## C15 NbCo$_{2}$
r2SCAN results
remark: without LO-TO splitting
maximum zone-center phonon frequency (no LO-TO splitting): 359 1/cm

## MgSn$_{2}$S$_{2}$Se [Immm], in the MgPb$_{2}$S$_{2}$Se lattice
SevenNet-l3i5 (machine-learned potential) results
remark: without LO-TO splitting
maximum zone-center phonon frequency (no LO-TO splitting): 182 1/cm

## LaF$_{2}$Cl [R$\bar{3}$m]
CHGNet 0.3.0+D3(BJ) (machine-learned potential) results
remark: without LO-TO splitting
maximum zone-center phonon frequency (no LO-TO splitting): 326 1/cm

## LaYGeSe [R3m]
PBEsol results
remark: without LO-TO splitting
maximum zone-center phonon frequency (no LO-TO splitting): 190 1/cm